Calculated properties

alpha-Al2O3 (R-3c), Ca on Al's site next to interstitial H, charge -1, spin 1/2, about C1 symmetry, nucleus: O with 4 Al at 1.86 to 1.98 Å and 1 H at 2.06 Å, 2.06 Å from the atom with the most spin, the lower in isotropic coupling's size of 2 such by HSE06 (remark: this charge is never the stable one) -> site-projected net spin of p character (PAW sphere) 0.039 electrons
ferroelectric orthorhombic HfO2, tungsten substituting for hafnium, charge -1, spin 3/2, about C1 symmetry, nucleus: O with 3 Hf at 2.10 to 2.23 Å and 1 W at 2.23 Å, 2.23 Å from the atom with the most spin by HSE06 (remark: the electron may be partly the host's own) -> site-projected net spin of p character (PAW sphere) 0.017 electrons
α-quartz SiO2 (P3221), defect pair of phosphorus substituting for silicon and hafnium substituting for silicon, charge 0, spin 1/2, about C1 symmetry, nucleus: O with 1 P at 1.60 Å and 1 Si at 1.64 Å, 1.6 Å from the atom with the most spin by HSE06 (remark: this charge is never the stable one) -> site-projected net spin of p character (PAW sphere) 0.023 electrons
monoclinic ZrO2, tin substituting for zirconium, charge -1, spin 1/2, about C1 symmetry, nucleus: O with 2 Zr at 2.01 to 2.12 Å and 1 Sn at 2.07 Å, 2.07 Å from the atom with the most spin by HSE06 (remark: this charge is never the stable one) -> site-projected net spin of p character (PAW sphere) 0.045 electrons